Computed values

Compound	Symmetry	Case	Functional	Remark	Result
NbW4MoC6	#187	under biaxial strain of -3% in the (0001) plane, other dimensions fixed	revPBE	-	density of states within about 0.4 eV of the Fermi energy 0.243 states/eV per atom
ordered Sn0.5Ge0.25Si0.25	#115	[110] axis strained uniaxially by -0.5%	GFN1-xTB (tight binding)	-	ΔE vs. the undeformed cell 0.087 meV per atom; uniaxial normal stress (compression negative) -0.216 GPa
Sb2STe2	#8	at p = 6 GPa	r2SCAN+D3(BJ)	-	V/N 26.1 A^3/atom
ordered In0.5Ga0.5P0.5Sb0.5	#156	under biaxial strain of +1.2% in the (0001) plane	DFT (r2SCAN)	-	computed bandgap 0.23 eV
W3TaS2Se6	P3m1	-	PBE+D3(BJ)	-	density 8.994 g/cc; average nearest-neighbor distance 2.507 Å; a-axis lattice constant 3.282 Å; unit-cell parameter c 25.14 Å; average Ta-site bond length (6 nearest neighbors) 2.566 Å
AlSb	F-43m	+4.5% biaxial strain in the (111) plane	RPBE	-	ΔE vs. the undeformed cell 37.69 meV per atom; average in-plane stress (tensile positive) 4.015 GPa
TaRuIrCo	Pmmm	-	PET-OMat-S (machine-learned potential)	-	bulk modulus 265 GPa
In3AsSb2	#139	under biaxial strain of -3% in the (001) plane	DFT-PBE	-	ΔE vs. the undeformed cell 20.87 meV per atom; average in-plane stress (tensile positive) -4.103 GPa
NbZr2GeO8	P-4m2	-	MACE-MPA-0 (machine-learned potential)	without LO-TO splitting	highest optical phonon frequency at Γ 658 cm-1
TiAl3O6	R3	+1.5% biaxial strain in the (0001) plane	DFT-PBEsol	-	out-of-plane strain normal to (0001) -1.038 %
Mo3Cr3Si2	#155	[0001] axis strained uniaxially by +3%	DFT-PBEsol	-	density of states within about 0.2 eV of the Fermi energy 0.652 states/eV per atom; ΔE vs. the undeformed cell 11.36 meV per atom; uniaxial normal stress (compression negative) 9.554 GPa
ordered Zr0.5Ti0.5Se2	-	two-dimensional structure, biaxial in-plane strain ε = +1.6%	GFN1-xTB (tight binding)	-	lowest optical-branch frequency at the BZ center (negative for an imaginary mode) -38.67 cm-1
ordered HgCl0.5I0.5	#107	[110] axis strained uniaxially by +1%	rev-vdW-DF2	-	V/N 32.2 A^3/atom
InGa2As3	#119	under biaxial strain of +2.4% in the (001) plane	GFN1-xTB (tight binding)	-	ΔE vs. the undeformed cell 6.039 meV per atom; average in-plane stress (tensile positive) 1.585 GPa
Cd2Ga2O5	#164	-	rev-vdW-DF2	-	density 6.905 g/cc; average nearest-neighbor distance 2.133 Å; a-axis lattice constant 3.119 Å; unit-cell parameter c 12.68 Å; average Cd-site bond length (6 nearest neighbors) 2.332 Å
güggenite (MgCu2O3)	-	under biaxial strain of +3% in the (001) plane, other dimensions fixed	CHGNet 0.3.0 (machine-learned potential)	-	ΔE vs. the undeformed cell 12.61 meV per atom; average in-plane stress (tensile positive) 6.108 GPa
YSc2AlN4	P1	P1 order with 58% unlike pairs	rev-vdW-DF2	doubtful: it includes the strain energy of another functional's geometry	enthalpy of formation -1.80 eV/atom
GaAlSb2	P-4m2	-	PBE+D3(BJ)	-	V/N 28.9 A^3/atom
Si2C3	#119	uniaxial [001] strain of +2.4%, laterally clamped	DFT-PBEsol	-	harmonic mean of the directional hole effective masses 0.535 mₑ; ΔE vs. the undeformed cell 7.910 meV per atom; uniaxial normal stress (compression negative) 11.57 GPa
SrMn2As2	#164	-	DFT (LDA)	not the ground state	magnetic moment 0.84 μB per atom
monoclinic sodium carbonate	-	under biaxial strain of +1% in the (010) plane	DFT-PBEsol	-	electron effective mass m* 0.62 mₑ
Fe3Cu5	#99	-	MACE-MPA-0 (machine-learned potential)	-	lowest optical-branch frequency at the BZ center (negative for an imaginary mode) 109.3 cm-1
PdCoGeSi	#6	-	DFT-PBEsol	-	enthalpy of formation -0.52 eV/atom
InSc3O6	#146	-	DFT-PBEsol	-	density 4.863 g/cc; average nearest-neighbor distance 2.062 Å; a-axis lattice constant 5.352 Å; unit-cell parameter c 14.27 Å; average Sc-site bond length (6 nearest neighbors) 2.120 Å